Simulation summary

crystal  symmetry  case  theory  remark  result  experiment
Al4P3As  Amm2  -1.5% biaxial strain in the (010) plane  GFN1-xTB (tight binding)  -  E(ε) − E(0) 4.218 meV per atom; direction-averaged in-plane stress σ_ip (positive for tension) -2.131 GPa  -
BaCaMgTe3  Cmcm  -  DFT (r2SCAN)  -  minimum optical phonon frequency ω_min at the Γ point (imaginary modes negative) 27.13 cm-1; average high-frequency dielectric constant 5.746; polarization-averaged long-wavelength refractive index 2.397  -
TaRhNiCu  I-4m2  -  PBEsol+DMFT  -  maximum long-time d-shell magnetic moment in the paramagnetic phase 0.046 μ_B; largest unscreened (instantaneous) d-shell local moment 1.208 μ_B; effective mass enhancement 1.097  -
FeInAl2  I4/mmm  -  DFT (r2SCAN)  doubtful  V/N 16 Å^3/atom  -
La2ScAg  P4mm  -  vdW-DF  -  V/N 30 Å^3/atom  -
CaMgAsCl  R-3m  -  MACE-MPA-0+D3(BJ) (machine-learned potential)  -  minimum optical phonon frequency ω_min at the Γ point (imaginary modes negative) 67.96 cm-1  -
TeO2  Fdd2  under an applied pressure of 10 GPa  hybrid DFT (HSE06)  -  a-axis length 7.571 angstrom; unit cell dimension c 4.140 angstrom; ρ 6.619 g/cm3; average distance from each atom to its closest neighbor 1.879 angstrom; distance from oxygen to the closest atom in its first coordination shell 1.879 angstrom; longest O–neighbour distance in the first coordination sphere 2.083 angstrom  TeO2 (α (paratellurite), P41212) at ambient pressure: density 6 g/cm³ (single crystal)
PtGeSi  P-62m  -  hybrid DFT (HSE06)  doubtful: this method may have relaxed the cell to another structure than the given one  N(E) within ~0.2 eV of E_F 0.385 states/eV per atom  -
TiNbMoZn  P4mm  -  PET-OMat-S (machine-learned potential)  -  formation energy from the elements -0.1 eV atom⁻¹  -
Rb2TeBr3Cl3  Cm  -  SevenNet-l3i5 (machine-learned potential)  -  formation energy from the elements -1.2 eV atom⁻¹  -
BaSr2Ca3As6  R32  -  DFT-PBEsol  -  V/N 29 Å^3/atom  -
PbFe2I6  C2/m  -  r2SCAN+rVV10  -  V/N 36 Å^3/atom  -